DFT results

Within r2SCAN, a suspended 0.62 nm diameter [001]-oriented nanowire of platinum monosilicide (PtSi) [#62] (12 atoms per unit cell, composition Pt$_6$Si$_6$) is found to have a fraction of bulk bonds broken in the ideal cut (bond cutoff 2.9 Å) of 42 % and a proportion of under-coordinated atoms in the unrelaxed, as-cut geometry of 100 %. Within transition-state theory on optB88-vdW//r2SCAN+rVV10, H2O adsorbed on a full inhibitor layer of ethanol (bound by EtOH + OH* → C2H5O* + H2O; 4.1 per nm²) on amorphous TiO$_2$ with 4.1×10¹⁴ OH/cm² (supercell area 1.46 nm², p$_{gas}$ = 10 Pa) (remark: r2SCAN+rVV10 missed its lab check on layers' densities and losses; one patch of a glass that a learned potential made) is found to have a log10 of the equilibrium site occupancy (fraction of sites) by the intact molecule at 250 °C, neglecting reactions of -5.4. The etch step (*Si)(*SiH)SiF2 → the surface without it + SiF2(g) (SiF2 leaving; once the site has reacted with 1 HF) on H/Si(110) at a coverage of one H on every top-layer Si atom (1.25 nm² surface cell) was studied in r2SCAN+rVV10 (remark: not checked against measurements), where its reaction energy (to the adsorbed products, before desorption) equals 1.69 eV. Within RPBE + harmonic transition-state theory on rescaled r2SCAN geometries and vibrations, hydrogen diffusing interstitially in RuTi [#221] (tunneling neglected, 1 bar H$_2$, assuming a dilute solution and no compound formation) (remark: not checked against measurements) is found to have a common logarithm of the permeability coefficient in atoms per metre per second at 100 °C of 6.2, a common logarithm of the permeability coefficient in atoms per metre per second at 400 °C of 12.1 and a common logarithm of the permeability coefficient in atoms per metre per second at 800 °C of 14.9. A nitrogen antisite on the silicon site in beta-trisilicon tetranitride (charge +2, Cs symmetry, local vibrational mode: the 4th highest of 4, mostly of atoms other than the defect's N, in a phonon gap) was studied in r2SCAN (remark: its lab check passed, but had no case like this), where its harmonic ¹⁴N → ¹⁵N isotope shift for the defect N atom equals -0.6 cm^-1. Within r2SCAN+rVV10, NF3 adsorbed on 4H-SiC(0001), with one OH on each top Si atom (coverage 1.02 per nm², intact) (remark: not checked against measurements; an idealized termination) is found to have an adsorption energy, defined as E(adsorbate/surface) − E(surface) − E(free adsorbate) of -0.22 eV. Within rev-vdW-DF2//r2SCAN+rVV10, the ligand transfer F* + SnCl4 → Cl* + SnFCl3, which hands Cl to a top Al atom (originally bonded to 5 F) on five-coordinate site of α-AlF$_3$(01$\bar{1}$2) (1.92 nm² surface cell) (remark: not checked against measurements; the ligand ends on another atom) is found to have an energy change of reaction, separated reactants to products after desorption of 0.68 eV. Within PBEsol, rutile TiO2 with 2 Al for Ti and 1 O vacancy in 8 formula units (lowest arrangement found, (101) film clamped to the lattice of SnO2, space group P1, the ideal rutile cell's axes, single domain at 0 K and fixed strain) (remark: the same calculation in r2SCAN+rVV10 missed its lab check; the cell is polar, so this may be a frozen ferroelectric's response; r2SCAN+rVV10 missed a lab check of how strain shifts anatase's soft mode; undoped rutile TiO2 comes out much too soft) is found to have an out-of-plane ΔP at 1 MV/cm (softer polarity) of 7.43 μC/cm² and an out-of-plane energy storage density at 1 MV/cm (softer polarity) of 3.95 J/cm³.